Simulation summary

Q: What does LDA give for In2GaSb3 in P3m1 (+3% biaxial strain in the (0001) plane) (remark: doubtful)?
A: The average DOS within approximately ±0.2 eV of the Fermi level is 0.048 states/eV per atom.

Q: What does SevenNet-l3i5 (machine-learned potential) give for Co2PtSi6 in Immm?
A: The atomic volume is 13.7 A^3/atom.

Q: What does PBEsol give for Al₄O₈SnZn in #12 (+0.75% biaxial strain in the (001) plane)?
A: The computed direct band gap is 1.302 eV.

Q: What does HSE06 give for Si₇Sn in #25 (at 2 GPa) (remark: doubtful: the step to a band edge, which was taken from another method's bands, may not hold here)?
A: The computed direct band gap is 0.878 eV.

Q: What does r2SCAN give for Co₂NiSi₆ in #139 (+2.4% biaxial strain in the (001) plane, other dimensions held)?
A: The average DOS within approximately ±0.2 eV of the Fermi level is 0.236 states/eV per atom, the strain energy is 17.83 meV/atom and the mean in-plane normal stress in the tension-positive convention is 8.869 GPa.

Task: estimate the rev-vdW-DF2 result for CoNi₃Si₈ in #139.
Answer: computed bandgap energy 0.00 eV

Task: estimate the PET-OMat-S (machine-learned potential) result for Co₃NiTi₄ in #229.
Answer: E_form -0.37 eV atom⁻¹

Q: What does LDA give for Hf2Zr2C3N in R3m?
A: The average DOS within approximately ±0.2 eV of the Fermi level is 0.160 states/eV per atom.